r2SCAN meta-GGA gives monoclinic HfSnPtSe6 (space group Cm, #8) a directionally averaged hole effective mass (harmonic mean) of 0.536 mₑ.

r2SCAN meta-GGA gives tetragonal AlBAs2 (space group P-4m2, #115) (-2% biaxial strain in the (100) plane) a lattice parameter c of 10.55 Å, a theoretical density of 4.449 g/cc, a mean nearest-neighbour (NN) spacing of 2.216 Å, a shortest center-to-vertex distance in the As coordination polyhedron of 2.121 Å, a largest As–ligand distance in the first coordination shell of 2.385 Å and a strain perpendicular to the (100) plane of 1.043 %.

WC gives orthorhombic Ti2NbMoSi4 (space group Pmm2, #25) a N(E) within ~0.2 eV of EF of 0.555 states/eV per atom.

HSE06 hybrid DFT gives orthorhombic LaPdGa2Si (space group Imm2, #44) a formation energy per atom of -0.85 eV per atom.

PBEsol+SOC gives rhombohedral NiSnF6 (space group R-3, #148) (at 2.5 GPa) a total magnetic moment per atom of 0.25 μB/atom.

optB88-vdW gives orthorhombic AlCoRhNi (space group Pmmm, #47) (remark: doubtful: it includes the strain energy of another functional's geometry) a mixing energy relative to AlCo2Ni and AlRh2Ni in the P4/mmm structure of 39.66 meV atom⁻¹.

HSE06 hybrid DFT gives tetragonal Pb4CdS3Se2 (space group I4mm, #107) (on the lattice of Pb4MgS3Se2) a computed bandgap energy of 0.71 eV.

SevenNet-0 (machine-learned potential) predicts that trigonal RbCdYF6 (space group P312, #149) has a volume per atom of 21.3 Å3/atom.

PET-OMat-S (machine-learned potential) gives rhombohedral CdCo3O4 (space group R-3m, #166) (remark: not the ground state) a lowest zone-centre optic mode frequency (negative when imaginary) of 82.25 cm⁻¹.

r2SCAN meta-GGA gives monoclinic PdCu2 (space group C2/m, #12) (+1.2% uniaxial strain along [100]) (remark: without LO-TO splitting) a top zone-centre optical mode of 240 cm⁻¹.

HSE06 hybrid DFT gives tetragonal Cs2KMoBrF5 (space group I4mm, #107) (-1.5% biaxial strain in the (001) plane) an a-axis lattice constant of 6.603 Å, a lattice parameter c of 11.22 Å, a theoretical density of 3.907 g/cc, a mean nearest-neighbour (NN) spacing of 2.369 Å, a shortest center-to-vertex distance in the Cs coordination polyhedron of 3.006 Å and a largest Cs–ligand distance in the first coordination shell of 3.006 Å.

DD-RSH-CAM gives tetragonal zinc molybdate (ZnMoO4) (space group I41/a, #88) a computed bandgap energy of 4.13 eV. Measurements on ZnMoO4 (wolframite, P2/c) find a band gap of 3.22 eV.

TASK gives monoclinic AlB3SbAs3 (space group Pm, #6) (remark: doubtful) a CBM effective mass of 0.27 mₑ.

HSE06 hybrid DFT predicts that rhombohedral Mg2STe (space group R3m, #160) (+4.5% biaxial strain in the (0001) plane) has a computed lowest direct band-gap energy E_dir of 2.477 eV.

DFT (PBEsol) predicts that orthorhombic La2Cu3Si (space group Pmm2, #25) has a formation energy per atom of -0.35 eV per atom.

PBEsol+DMFT gives monoclinic VZn2Ga (space group C2/m, #12) a long-time d-shell moment in the paramagnet (maximum over sites) of 0.345 μB, a largest equal-time local magnetic moment of any d shell of 1.971 μB and a quasi-particle mass in units of the bare band mass of 1.366.

DFT-LDA gives Au5Sn (space group C2) a computed bandgap energy of 0.00 eV. Measurements on Au5Sn (R32) find a band gap of 0 eV (a metal, no gap).

SCAN predicts that trigonal Cd2SSe (space group P3m1, #156) (remark: doubtful: it includes the strain energy of another functional's geometry) has a formation energy per atom of -0.74 eV per atom.

HSE06 hybrid DFT predicts that cubic ZrRu2Sn (space group Fm-3m, #225) (-0.5% biaxial strain in the (001) plane) (remark: doubtful) has a computed bandgap energy of 0.45 eV.

r2SCAN meta-GGA predicts that hexagonal CaYPd4Mg2 (space group P-6m2, #187) has a theoretical density of 6.318 g/cc, a mean nearest-neighbour (NN) spacing of 2.774 Å, an a-axis lattice constant of 4.506 Å, a lattice parameter c of 9.018 Å and an average nearest-neighbor distance at the 6-coordinate Mg site of 2.707 Å.

HSE06 hybrid DFT gives Ce4Mn4SiGe3 (space group I4mm) a formation energy per atom of 0.07 eV per atom.

DFT-LDA gives rhombohedral Bi2Se3 (space group R-3m) (-1.2% uniaxial strain along [11-20]) an elastic strain energy of 0.860 meV atom⁻¹ and a uniaxial stress (tension positive) of -0.841 GPa.

HISS predicts that fcc copper (-1% uniaxial strain along [110]) has a N(E) within ~0.2 eV of EF of 0.208 states/eV per atom and an average vF of 15.57 10⁵ m/s.

DFT-LDA predicts that orthorhombic Y2PtAg (space group Amm2, #38) (remark: doubtful: it includes the strain energy of another functional's geometry) has a formation energy per atom of -0.78 eV per atom.